Computed values

| Compound | System | Method | Remark | Result |
|---|---|---|---|---|
| O diffusion along the Σ5 (001) twist grain boundary in bcc W | - | r2SCAN meta-GGA | this method missed its lab check | Q = E_f + E_m along [310] (E_f = 0 if no defect must form) 1.02 eV; Q = E_f + E_m along [-130] (E_f = 0 if no defect must form) 1.02 eV; minimum activation energy over directions, referenced to bulk diffusion 0.85 eV; E_a,gb(min) − E_a,bulk + ΔE_seg -2.47 eV |
| an O vacancy with added F near the interface of Hf0.5Zr0.5O2/SiO2 on Si(001) | 0.1 Å into the amorphous Hf0.5Zr0.5O2 from interface 2, the first interface of SiO2 with Hf0.5Zr0.5O2 | HISS | one site in one model; the defect moves or rebonds away from this site; includes a wider rearrangement of the stack; a lower state of another sort isn't counted; a lower structure may be missing; not checked against measurements | energy of passivation with F2 molecules as the source or sink of atoms (E_F midway between the Si VBM and CBM, negative if exothermic) -4.89 eV; E(products) − E(reactants) for passivation by HF yielding 1/2 H2, with ε_F at silicon midgap -1.85 eV |
| amorphous mixed oxide of indium, gallium and zinc in the atomic proportions 2:1:2 | O atom (neighbours Ga at 1.85 Å (which has 4 O), Zn at 1.86 Å (3 O), Zn at 1.92 Å (4 O); 3.38 Å from the defect) at an O vacancy holding one H (charge +1; as H on metal; the missing O was bonded to 2 In and 1 Zn; nearest metals In at 2.1 Å, Zn at 2.5 Å, Zn at 2.6 Å, In at 2.7 Å and Zn at 3.2 Å) | r2SCAN meta-GGA | not checked against measurements; a learned potential made the glass; without the cell's charged background, about 0.2 eV higher per unit of positive charge; with the core hole its sign may differ | initial-state O 1s binding energy relative to the average for oxygen in the defect-free film -0.31 eV; initial-state oxygen 1s core-electron binding energy minus that of the same atom without the defect -0.70 eV |
| wurtzite ZnO(10-10) bearing 11.9 F per nm² after fluorination | surface O atom (bonded to 2 Zn, and to Si of the adsorbate; 1.3 Å below the adsorbate-free surface's top heavy atom) beside reacted SiCl4 (split into Cl3Si (on O) and Cl (on Zn)), at a coverage of 0.75/nm² | PBEsol ΔSCF on r2SCAN+rVV10 geometries | its lab check passed, but had no case like this; the surface is metastable, as it has a lower form; other products may be lower | O 1s core ionization energy (relative to the vacuum level of the surface with no adsorbate, calibrated using one experimental peak) 538.35 eV; O 1s core-level shift with respect to the substrate line 1.15 eV |